Simulation summary

Formula, Case, Functional, Remark, Electron affinity [eV]
gallium selenide, freestanding sheet, HSE06@PBE, -, 3.30
tin(II) telluride, freestanding sheet, HSE06@PBE, -, 3.13
WSeTe, freestanding sheet, LDA, doubtful, 3.35
BiSb5Se3Te6, "freestanding sheet, -0.75% uniaxial strain along a shortest lattice vector", revPBE+D3(BJ), -, 4.16
GeSe, "sheet, +0.75% biaxial strain in its plane", r²SCAN+rVV10, -, 4.29
Sn2Ge2Se5S3, "freestanding sheet, -2.4% biaxial strain in its plane", LDA, doubtful, 5.78
WMoS4, sheet, PBEsol, -, 4.04
Ge2SSe, freestanding sheet, r²SCAN+rVV10, doubtful: it relaxed to a cell whose proportions differ from the given one's by over 8%, 3.39
HfPtSe4, freestanding sheet, LDA, -, 5.15
WSSe, "freestanding sheet, +2% biaxial strain in its plane", r²SCAN+SOC, doubtful, 3.86
lead selenide, "freestanding sheet, on the lattice of SnSe", PBE, -, 3.14
H2FeO2, "freestanding sheet, +0.5% biaxial strain in its plane", r²SCAN+rVV10, -, 1.13
NbMoS4, freestanding sheet, SCAN, -, 5.96
SnGeBi4Te8, "sheet, +1.5% uniaxial strain in its plane, at right angles to a shortest lattice vector", rev-vdW-DF2, -, 4.47
germanium monosulfide, freestanding sheet, PBE, -, 3.34
BiSbTe3, "freestanding sheet, +3% biaxial strain in its plane", PBEsol+D3, doubtful, 4.82
WMo3S8, "freestanding sheet, +3% uniaxial strain along a shortest lattice vector", r²SCAN, -, 4.50
BiSbSe3, freestanding sheet, PBE+D3, -, 4.99
GeBi2Te4, "sheet, +1% biaxial strain in its plane", vdW-DF-cx, doubtful, 5.05
ZrSn2PtSe8, "freestanding sheet, +1.5% biaxial strain in its plane", PBE, -, 5.60
antimony(III) telluride, "freestanding sheet, -3% biaxial strain in its plane", PBE, -, 3.84
Ga2SeS, freestanding sheet, r²SCAN+D3(BJ), doubtful, 3.67
AlBSb2, freestanding sheet, r²SCAN, -, 4.09
tin monoxide, freestanding sheet, HSE06, -, 2.72
NiIBr, "freestanding sheet, +2% biaxial strain in its plane", PBEsol, doubtful, 4.79
tin(II) bromide, freestanding sheet, PBEsol, -, 4.29
ZrSnS2Se2, "freestanding sheet, +2% biaxial strain in its plane", RPBE, -, 6.17
As4P3I3, "freestanding sheet, +1% biaxial strain in its plane", PBE, doubtful, 5.01
In2PBr, freestanding sheet, PBEsol, -, 5.33
CuTe2Cl, "freestanding sheet, +1.2% biaxial strain in its plane", r²SCAN, -, 4.14
WAsBr, "freestanding sheet, +0.5% biaxial strain in its plane", SCAN, doubtful, 5.06
In2SeS, freestanding sheet, LDA, -, 3.97